With r²SCAN, we obtain for an O atom (bonded to 3 W at 2.05 to 2.19 Å and 1 Hf at 2.06 Å; 1.3 Å outside the electrode's outer plane) in a stack of monoclinic HfO2(010) between W(110) electrodes (remark: one small model of the interface) a Bader charge of O (ground state) of -1.29 e. Calculations on the initial uptake of trichloro(cyclopentadienyl)hafnium after the inhibitor acetylacetone (enol) (100 Pa; a full layer wherever it stays) on clean Cu(111) compared with amorphous SiO₂ with an OH density of 4.1 nm⁻² (precursor at 10 Pa) with transition-state theory on r2SCAN+rVV10 (no better than guessing on published processes) (remark: this method missed its lab check on sticking probabilities; first steps on ideal surfaces, not a film's selectivity; one patch of a glass that a learned potential made; the slab has a lower form; this approach missed its lab check on selectivity; uptake on Cu(111) is rough; uptake on SiO2 may be too low) yield a log10 of the uptake rate on Cu(111) over that on SiO2 (150 °C) of -4.1, a log10 of the uptake rate on Cu(111) over that on SiO2 (250 °C) of -3.1 and a log10 of the uptake rate on Cu(111) over that on SiO2 (350 °C) of -3.4. With transition-state theory on PBEsol, we obtain for a single nickel adatom at an A-type step, with its square microfacet, on Ru(0001) (remark: the same calculation in r2SCAN+rVV10 missed its lab check on barriers; the prefactor is assumed, and may be tenfold off) a rate per path of descending the step by exchange (25 °C) of 0.0051 s⁻¹, a rate per path of descending the step by exchange (100 °C) of 4.9 s⁻¹, a rate per path of descending the step by exchange (250 °C) of 12000 s⁻¹ and a rate per path of descending the step by exchange (400 °C) of 930000 s⁻¹. Calculations on a Ga atom (bonded to 5 O at 1.85 to 2.05 Å) in amorphous InGaZnO₄ (defect-free, quenched sample 7) with HSE06 on r2SCAN geometries (remark: such values missed their lab check; a learned potential made the glass) yield a quadrupole coupling C_Q of ⁷¹Ga of 17.1 MHz. With r²SCAN, we obtain for Rh-site Co at the (111) ISF in cubic Rh in Fm-3m (remark: this method probably overstates the magnetism) a Bader charge of Co (on the site nearest the fault plane) of 0.49 e, a distance from Co to its nearest atom (on the site nearest the fault plane) of 2.653 Å, a Bader charge of Co (far from the fault) of 0.49 e, a distance from Co to its nearest atom (far from the fault) of 2.666 Å and a relaxation volume (far from the fault) of -1.9 Å³. With PBEsol, we obtain for rutile-phase TiO₂ containing 1 Mg in place of Ti and 1 vacant O site per 8 formula units (lowest arrangement found, stress-free, space group Cm, the ideal rutile cell's axes a ≤ b) (remark: not checked against measurements) a lattice constant a of 4.610 Å, a lattice constant b of 4.610 Å, a lattice constant c of 2.974 Å, a volume per formula unit of 31.59 Å³ and a largest deviation of a cell angle from 90° of 1.6 degrees. With r2SCAN+rVV10, we obtain for a zirconium film strained to the in-plane lattice constant of bare, titanium-terminated TiN(111) (1 monolayer) (remark: the slab's magnetism may be an artefact) a work function of 4.35 eV, a shortest distance from the first layer to substrate Ti of 3.09 Å, a magnitude of the top layer's Hirshfeld spin moment per atom of 0.57 μB and a top layer's d-band centre relative to the Fermi level of 1.63 eV. With r²SCAN, we obtain for wurtzite GaN co-doped with Mg (6.25% of cation sites) and Mo (2.08% of cation sites) (stress-free, one quasi-random Ga44Mg3MoN48 cell) (remark: not checked against measurements) a lattice constant a of 3.201 Å and a lattice constant c of 5.195 Å.